Q: What does DFT-r2SCAN give for PdTe2 (P-3m1) (-1% uniaxial strain along [1-100])?
A: The density of states within about 0.2 eV of the Fermi energy is 0.463 states/eV per atom, the strain energy per atom is 0.639 meV/atom and the uniaxial normal stress (compression negative) is -0.807 GPa.

Q: What does DFT-PBE give for MoTi (Pmm2, orthorhombic)?
A: The density of states within about 0.2 eV of the Fermi energy is 1.135 states/eV per atom.

Task: estimate the DFT-r2SCAN result for AlTa (P-6m2, hexagonal).
Answer: density of states within about 0.2 eV of the Fermi energy 0.440 states/eV per atom and average v_F 6.196 10⁵ m/s

Task: estimate the PBE+D3(BJ) result for NbWSe2Te2 (P3m1) (-2% biaxial strain in the (0001) plane).
Answer: density of states within about 0.2 eV of the Fermi energy 0.688 states/eV per atom, strain energy per atom 10.87 meV/atom and average in-plane stress (tensile positive) -3.603 GPa